DFT results

Rh at the Σ3 (111)[1-10] symmetric tilt grain boundary in bcc Mo, most stable site, one solute atom per 0.69 nm²
functional: r2SCAN
d_min(Rh-Mo) at the Rh solute: 2.46 Å
atoms-in-molecules (AIM) charge of the Rh solute atom: -1.16 e
Voronoi polyhedral volume of the Rh solute atom: 15.1 Å3